r2SCAN+rVV10 with HSE06 band edges predicts that F-43m BeS(110) on Fm-3m AgCl(110) has a VBM of the film relative to the substrate of 0.254 eV and a CBM of the film relative to the substrate of 1.97 eV.

r2SCAN+rVV10 with HSE06 band edges predicts that hexagonal BeO(11-20)/rhombohedral MgPdF$_6$(0001) has a VBM of the film relative to the substrate of 1.26 eV and a CBM of the film relative to the substrate of 6.62 eV.

r2SCAN+rVV10 with HSE06 band edges gives NbIr3(100) (Pm-3m) deposited on RbLaS2(10-14) (R-3m) (remark: this method failed a lab check: a barrier's change between two metals on one substrate) a Schottky barrier to the conduction band of 0.553 eV and a Schottky barrier to the valence band of 2.87 eV.

r2SCAN+rVV10 with HSE06 band edges predicts that monoclinic MnPS$_3$(001)/hexagonal perovskite Ba$_5$Nb$_4$O$_{15}$(0001) has a VBM of the film relative to the substrate of -0.424 eV and a CBM of the film relative to the substrate of -1.54 eV.

HSE06 with spin–orbit coupling gives the Zn$_x$Cd$_{1-x}$Te (x = 0.875)–ZnTe heterointerface, (001) orientation, at the in-plane lattice constant of GaSb a CBM of the second layer relative to the first layer of 0.107 eV, a VBM of the first layer relative to the second layer of 0.0112 eV, a calculated band gap of the first layer of 1.84 eV and a calculated band gap of the second layer of 1.96 eV.

r2SCAN+rVV10 gives face-centered cubic Au(111) with a cubic TmMg(111) overlayer a separation work of 4.44 J m⁻², a d$_{min}$ (film–substrate) of 2.56 Å and a contact potential difference of -1.62 eV.

r2SCAN predicts that Co3Al on amorphous Al2O3 (remark: a learned potential made the glass) has a work function of the metal surface exposed by separating the interface of 4.27 eV and an unrelaxed W$_{sep}$ of 1.63 J m⁻².

r2SCAN+rVV10 predicts that cubic AlSb(110) with a Cu3Au-type VIr$_3$(110) overlayer (remark: this method failed a lab check: work of separation) has a separation work of 3.27 J m⁻².

r2SCAN+rVV10 predicts that orthorhombic P(010) with a cubic ZrIr$_3$(110) overlayer (remark: this method failed a lab check: work of separation) has a separation work of 4.40 J m⁻².

r2SCAN+rVV10 predicts that 1L-antimonene supported on Sn(100) has an unrelaxed work of adhesion of 0.452 J m⁻², a vertical separation d$_z$ at the interface of 3.09 Å, a contact work function of 4.17 eV and a change in vacuum level upon adsorption of the 2D material of 0.0152 eV.

r2SCAN+rVV10 with HSE06 band edges gives tetragonal TeO$_2$(101)/tetragonal SnO$_2$(110) a VBM of the film relative to the substrate of 1.14 eV and a CBM of the film relative to the substrate of 2.41 eV.

r2SCAN+rVV10 predicts that cubic Li$_2$S(111) with a chalcopyrite MgGeAs$_2$(110) overlayer has a separation work of 0.344 J m⁻², a d$_{min}$ (film–substrate) of 2.55 Å and an interface dipole Δ of 0.906 eV.

r2SCAN+rVV10 with HSE06 band edges predicts that rhombohedral MnTiO$_3$(01-12)/tetragonal MgAs$_4$(100) has a VBM of the film relative to the substrate of -1.75 eV and a CBM of the film relative to the substrate of 0.201 eV.

r2SCAN+rVV10 predicts that hexagonal LaSeF(0001) with an orthorhombic PdGe(101) overlayer (remark: this method failed a lab check: work of separation) has a separation work of 0.874 J m⁻².

r2SCAN predicts that Ta$_2$Si on Si(111) has an interface energy of 1.48 J m⁻².

HSE06 with spin–orbit coupling predicts that the In$_{0.0625}$Al$_{0.0625}$Ga$_{0.875}$Sb–Al$_x$Ga$_{1-x}$Sb (x = 0.4375) heterointerface, (110) orientation, at the in-plane lattice constant of GaSb has a CBM of the second layer relative to the first layer of 0.330 eV, a VBM of the first layer relative to the second layer of 0.185 eV, a calculated band gap of the first layer of 0.593 eV and a calculated band gap of the second layer of 1.11 eV.